Simulation summary

Formula & Symmetry & Case & Theory & Remark & Net moment [μB per atom] \\
\hline
hexagonal MnN (manganese mononitride) & P-62m, no. 189 & - & TPSS & - & 1.2 \\
rhombohedral NiSnO$_{3}$ (nickel stannate) & R3c, no. 161 & - & r²SCAN50 & not the ground state & 0.4 \\
orthorhombic MnS (manganese sulfide) & Cmc2$_{1}$, no. 36 & - & r²SCANh & - & 0.0 \\
tetragonal MnCuZn$_{6}$ & P4/mmm, no. 123 & ε$_{biax}$ = +2% in the (001) plane & DFT (r2SCAN) & - & 0.4 \\
tetragonal Y$_{6}$Co$_{4}$NiPd & I4/mmm, no. 139 & - & DFT (r2SCAN) & - & 0.2 \\
orthorhombic V$_{2}$HfWS$_{8}$ & Pmm2, no. 25 & - & HISS & - & 0.2 \\
1T-vanadium diselenide & - & uniaxially strained by -1% along [0001] & rVV10 & - & 0.3 \\
tetragonal Ba$_{2}$SrRuO$_{6}$ & I4/m, no. 87 & - & DFT-LDA & not the ground state & 0.2 \\